First-principles data

Within PBE0-D3(BJ), the gas-phase reaction ScCp2(iPr) → ScCp2 + iPr is found to have a d(Sc-C) to the leaving ligand in the reactant of 2.221 Å, a total bond order to the leaving ligand (Wiberg-Mayer analysis) of 0.68, an inverse compliance constant of the breaking bond of 146 N/m, an atoms-in-molecules (AIM) charge on the leaving ligand in the reactant of -0.57 e and a D<sub>e</sub> (frozen fragment geometries) of 284 kJ/mol.